{"formula": "La3CuGeS7", "sg": "P63", "xc": "r²SCAN with HSE06 band edges", "p type limit above valence band [eV]": 0.00, "n type limit below conduction band [eV]": 0.55}
{"formula": "CuZnGaSe3", "sg": "Cm", "xc": "r²SCAN with HSE06 band edges", "p type limit above valence band [eV]": -0.07, "n type limit below conduction band [eV]": 0.32}
{"formula": "ZnWO3F2", "sg": "Cmcm", "xc": "r²SCAN with HSE06 band edges", "p type limit above valence band [eV]": 2.33, "n type limit below conduction band [eV]": 0.66}
{"formula": "CaGa2P2", "sg": "P63/mmc", "xc": "r²SCAN with HSE06 band edges", "p type limit above valence band [eV]": -1.21, "n type limit below conduction band [eV]": 0.24}
{"formula": "Ag2BeSnSe4", "sg": "I-42m", "xc": "r²SCAN+rVV10 with HSE06 band edges", "p type limit above valence band [eV]": -0.19, "n type limit below conduction band [eV]": 0.01}
{"formula": "CdGaAsS", "sg": "R3m", "xc": "r²SCAN with HSE06 band edges", "p type limit above valence band [eV]": 0.06, "n type limit below conduction band [eV]": -0.51}
{"formula": "Ca3Ge2P4", "sg": "P21/c", "xc": "r²SCAN with HSE06 band edges", "p type limit above valence band [eV]": -0.26, "n type limit below conduction band [eV]": -0.27}
{"formula": "Cu2HfSe3", "sg": "C2/m", "xc": "r²SCAN with HSE06 band edges", "p type limit above valence band [eV]": 0.07, "n type limit below conduction band [eV]": 0.64}
{"formula": "Zn4TeSe3", "sg": "P-43m", "xc": "r²SCAN+rVV10 with HSE06 band edges", "p type limit above valence band [eV]": -0.36, "n type limit below conduction band [eV]": -0.09}
{"formula": "ZnSc2S4", "sg": "Fd-3m", "xc": "r²SCAN with HSE06 band edges", "p type limit above valence band [eV]": 0.23, "n type limit below conduction band [eV]": -0.92}
{"formula": "Zr2N2Se", "sg": "P63/mmc", "xc": "r²SCAN with HSE06 band edges", "p type limit above valence band [eV]": -0.04, "n type limit below conduction band [eV]": -1.42}
{"formula": "rhombohedral BiAlO3", "sg": "R3c", "xc": "r²SCAN with HSE06 band edges", "p type limit above valence band [eV]": 0.90, "n type limit below conduction band [eV]": 1.16}
{"formula": "InAl2As3", "sg": "Cc", "xc": "r²SCAN+rVV10 with HSE06 band edges", "p type limit above valence band [eV]": -0.35, "n type limit below conduction band [eV]": -0.14}
{"formula": "Cd4Te3Se", "sg": "Pmm2", "xc": "r²SCAN+rVV10 with HSE06 band edges", "p type limit above valence band [eV]": -0.23, "n type limit below conduction band [eV]": -0.48}
{"formula": "BaZnTe2O7", "sg": "Ama2", "xc": "r²SCAN with HSE06 band edges", "p type limit above valence band [eV]": 1.16}
{"formula": "delta′-strontium metasilicate", "sg": "P21/c", "xc": "r²SCAN with HSE06 band edges", "remark": "only lower bounds", "p type limit above valence band [eV]": 1.19, "n type limit below conduction band [eV]": 0.99}
{"formula": "MgBe2S3", "sg": "Cc", "xc": "r²SCAN with HSE06 band edges", "p type limit above valence band [eV]": 0.06, "n type limit below conduction band [eV]": 0.20}
{"formula": "Mg2Te2O7", "sg": "Cm", "xc": "r²SCAN with HSE06 band edges", "p type limit above valence band [eV]": 1.39}
{"formula": "Ba2ZnN2", "sg": "I4/mmm", "xc": "r²SCAN with HSE06 band edges", "p type limit above valence band [eV]": 0.94, "n type limit below conduction band [eV]": -0.86}
{"formula": "Mg4CdS5", "sg": "I-4m2", "xc": "r²SCAN with HSE06 band edges", "p type limit above valence band [eV]": 0.35, "n type limit below conduction band [eV]": -0.09}
{"formula": "Ba4B2ON4", "sg": "Cmce", "xc": "r²SCAN with HSE06 band edges", "p type limit above valence band [eV]": 1.57}
{"formula": "hexagonal BaAl2O4", "sg": "P63", "xc": "r²SCAN with HSE06 band edges", "remark": "only lower bounds", "p type limit above valence band [eV]": 0.92, "n type limit below conduction band [eV]": 0.18}
{"formula": "CdBe2Se3", "sg": "Fdd2", "xc": "r²SCAN with HSE06 band edges", "p type limit above valence band [eV]": -0.41, "n type limit below conduction band [eV]": 0.92}
{"formula": "CuScHfS4", "sg": "Imma", "xc": "r²SCAN with HSE06 band edges", "p type limit above valence band [eV]": 0.36, "n type limit below conduction band [eV]": -0.41}
{"formula": "Mg2SnS4", "sg": "Pnma", "xc": "r²SCAN with HSE06 band edges", "p type limit above valence band [eV]": 0.93, "n type limit below conduction band [eV]": 0.57}
{"formula": "Ba2SrWO6", "sg": "C2/m", "xc": "r²SCAN with HSE06 band edges", "remark": "only lower bounds", "p type limit above valence band [eV]": 1.80, "n type limit below conduction band [eV]": -0.17}
{"formula": "BaYAgSe3", "sg": "Cmcm", "xc": "r²SCAN+rVV10 with HSE06 band edges", "p type limit above valence band [eV]": -0.43, "n type limit below conduction band [eV]": 0.82}
{"formula": "Cs3ZnH5", "sg": "I4/mcm", "xc": "r²SCAN with HSE06 band edges", "p type limit above valence band [eV]": 2.09, "n type limit below conduction band [eV]": 0.31}
{"formula": "Al2Sn(BO3)2F2", "sg": "I41/amd", "xc": "r²SCAN with HSE06 band edges", "p type limit above valence band [eV]": 0.98, "n type limit below conduction band [eV]": 1.36}
{"formula": "BaGa2Se4", "sg": "Cccm", "xc": "r²SCAN+rVV10 with HSE06 band edges", "remark": "only lower bounds", "p type limit above valence band [eV]": 0.15, "n type limit below conduction band [eV]": -0.06}
{"formula": "β-GaSe", "sg": "P63/mmc", "xc": "r²SCAN+rVV10 with HSE06 band edges", "p type limit above valence band [eV]": -0.62}
{"formula": "Bi2MgO6", "sg": "P42/mnm", "xc": "r²SCAN with HSE06 band edges", "p type limit above valence band [eV]": 1.08, "n type limit below conduction band [eV]": -1.68}